DFT results

Formula	Space group	System	Theory	Remark	Result
tetragonal BaIn₄Ge₂	P4₂/mnm, #136	-	r2SCAN	-	electronic density of states near the Fermi level (within about 0.4 eV) 0.450 states/eV per atom
orthorhombic Y₂Co₃ZnGe₄	C222, #21	Lu atom occupying an Y lattice site, 1/6 substitution	r2SCAN	-	electronic density of states near the Fermi level (within about 0.4 eV) 0.566 states/eV per atom; spin polarization near the Fermi level -11.04 %; largest local magnetic moment (spin contribution) 1.604 μ_B
trigonal HfTaSnS₆	P3m1, #156	-	optB88-vdW	-	electronic density of states near the Fermi level (within about 0.4 eV) 0.243 states/eV per atom
Y6Pt13Ga4	Im-3m	Ni substituting for Pt (next to 6 Y), 1 in 26	PBEsol	-	electronic density of states near the Fermi level (within about 0.4 eV) 0.397 states/eV per atom
rhombohedral La₈As₅S₃	R3̄m, #166	-	r2SCAN+D3(BJ)-ATM+SOC	-	electronic density of states near the Fermi level (within about 0.4 eV) 0.333 states/eV per atom
CaFe2SiP	I4mm	neutral Si vacancy, 25-atom cell	PBEsol	-	electronic density of states near the Fermi level (within about 0.4 eV) 0.728 states/eV per atom; spin polarization near the Fermi level -17.66 %; net spin magnetic moment per cell 5.908 μ_B; largest local magnetic moment (spin contribution) 1.591 μ_B
9R-BaRuO₃	R3̄m, #166	-	r2SCAN	-	electronic density of states near the Fermi level (within about 0.4 eV) 0.587 states/eV per atom
SrPd4Ag	F-43m	neutral Sr vacancy, 24-atom cell	SCAN	-	electronic density of states near the Fermi level (within about 0.4 eV) 0.585 states/eV per atom
tetragonal LaAu₅Ga₂Sn	P4/mmm, #123	-	SCAN+rVV10	-	electronic density of states near the Fermi level (within about 0.4 eV) 0.374 states/eV per atom
HfTiN	P3m1	-	r2SCAN	-	electronic density of states near the Fermi level (within about 0.4 eV) 0.701 states/eV per atom
tetragonal AuAg₁₅In₄	P4/mmm, #123	neutral Au-on-In antisite (site 1 of 2), simulation box of 40 atoms	r2SCAN+D4+SOC	-	electronic density of states near the Fermi level (within about 0.4 eV) 0.285 states/eV per atom
tetragonal Sr₂Pd₄GeAs₃	P4̄m2, #115	-	BEEF-vdW	-	electronic density of states near the Fermi level (within about 0.4 eV) 0.520 states/eV per atom
trigonal ordered Hf₀.₅Ti₁.₅C	P3̄m1, #164	neutral Ti-on-Hf antisite, simulation box of 36 atoms	vdW-DF3-opt2	-	electronic density of states near the Fermi level (within about 0.4 eV) 0.864 states/eV per atom
trigonal BaOsFeO₆	P312, #149	-	LDA	doubtful	electronic density of states near the Fermi level (within about 0.4 eV) 0.544 states/eV per atom; spin polarization near the Fermi level -34.75 %; largest local magnetic moment (spin contribution) 1.087 μ_B
tetragonal Sr₃Ir₄Sn₄	I4̄2m, #121	neutral Ir-on-Sn antisite, simulation box of 33 atoms	HSE06	-	electronic density of states near the Fermi level (within about 0.4 eV) 0.361 states/eV per atom
Mg2ZrRh	C2/m	neutral Rh vacancy, 32-atom cell	HSE06	-	electronic density of states near the Fermi level (within about 0.4 eV) 0.454 states/eV per atom